| Crystal | Symmetry | Functional | Result |
|---|---|---|---|
| Ti2FeRh | P4/mmm | r2SCAN with spin–orbit coupling | net spin magnetization 0.14 T |
| Bi6MgNb3O18 | P1 | DFT (r2SCAN) | me* 5.50 mₑ |
| AgBiMo4O14 | I4 | DFT (r2SCAN) | electron eff. mass (ab plane) 3.6 mₑ; electron effective mass me* along the c direction 5.8 mₑ |
| BaWF5 | C2/c | r2SCAN+U | elastic stiffness C11 118 GPa; elastic stiffness C12 10.9 GPa; elastic stiffness C13 39.4 GPa; elastic stiffness C22 89.8 GPa; elastic stiffness C23 45.1 GPa; elastic stiffness C33 79.9 GPa |
| CsLiCrO4 | P21/c | DFT (r2SCAN) | number of electrons in occupied 5p states per Cs atom 5.9; VBM-referenced center of mass of the occupied Cs 5p partial DOS -5.83 eV; number of electrons in occupied 3d states per Cr atom 3.9; VBM-referenced center of mass of the occupied Cr 3d partial DOS -3.30 eV; number of electrons in occupied 2p states per O atom 4.8; VBM-referenced center of mass of the occupied O 2p partial DOS -1.70 eV |
| Ca2MgIr4Ge3 | P-4m2 | DFT (r2SCAN) | interband ε2 at 0.5 eV 59; interband ε2 at 0.75 eV 38; interband ε2 at 1 eV 28; interband ε2 at 1.25 eV 28; interband ε2 at 1.5 eV 23; interband ε2 at 2 eV 19 |
| Cs2SnP2 | Ibam | r2SCAN+rVV10 | cell volume per atom 36.6 Å³/atom |
| La6GeSi2Br3 | C2/m | r2SCAN+rVV10 | worst-axis ρ0λ 33.3 ×10⁻¹⁶ Ω m² |